Calculated properties

HSE06 run on Ti2Pd3 (space group Cmcm), (010) surface, slab thickness = 4.7 Å (remark: doubtful: it includes the strain energy of another functional's geometry) finished: surface energy = 1.68 J m⁻²
HSE06 run on CaTi2O4 (space group Cmcm), calcium-site scandium (Sc_Ca), site fraction 1/6 finished: average DOS within approximately ±0.4 eV of the Fermi level = 0.118 states/eV per atom